Task: estimate the r²SCAN result for Te₅₆Ge₂₇Se₁₇ glass (remark: a learned potential made the glass).
Answer: static dielectric constant 21.1

Task: estimate the r²SCAN result for Ga₂O₃-GeO₂ glass (34.7 mol% GeO₂, balance Ga₂O₃) (remark: a learned potential made the glass).
Answer: static dielectric constant 11.1

Task: estimate the r²SCAN with HSE06's shift result for ZnO-ZrO₂-HfO₂ glass (molar ratio 69:19:12) (remark: a learned potential made the glass).
Answer: refractive index at 633 nm 2.029

Q: What does r²SCAN give for Ta₂O₅-TiO₂-Nb₂O₅ glass (molar ratio 28.8:56.1:15.1) (remark: a learned potential made the glass)?
A: The static dielectric constant is 22.5.